Calculated properties

Within hybrid DFT (HSE06), Y2LaGaN in P4/mmm is found to have a calculated band gap of 0.00 eV. Within HSE06+D3(BJ), CrCuSi2Te6 in R3 is found to have a calculated band gap of 0.00 eV. Within r²SCAN+D3(BJ), BiSb3STe5 in Pm (-1.2% uniaxial strain along [001]) is found to have a calculated band gap of 0.30 eV. Within HSEsol, CuPSe in Pmn2<sub>1</sub> is found to have a calculated band gap of 0.00 eV. Ti3Pt4 in I4/mmm (+1.6% uniaxial strain along [100]) was studied in HSEsol, where its calculated band gap equals 0.00 eV. antiperovskite Cr<sub>3</sub>PtN was studied in MS-B86bl (remark: not the ground state; doubtful), where its calculated band gap equals 0.00 eV. Ga<sub>2</sub>S<sub>2</sub>Te in Cc was studied in GW (G0W0@PBEsol), where its calculated band gap equals 2.77 eV. BaAu<sub>2</sub>Si<sub>2</sub> in I4/mmm was studied in vdW-DF2, where its calculated band gap equals 0.00 eV. Within hybrid DFT (HSE06), Pb2Cd2SeSTe2 in Pm is found to have a calculated band gap of 0.74 eV. Within hybrid DFT (HSE06), Cu<sub>2</sub>CdSiSeTe<sub>3</sub> in Cm is found to have a calculated band gap of 1.27 eV. chalcopyrite cadmium germanium diphosphide (ε<sub>biax</sub> = -0.5% in the (001) plane) was studied in DFT (PBEsol), where its calculated band gap equals 0.85 eV. Measurements on unstrained CdGeP2 (I-42d) find a band gap of 1.8 eV (0 K). SrCdF4 in I41/a was studied in HISS, where its calculated band gap equals 7.71 eV.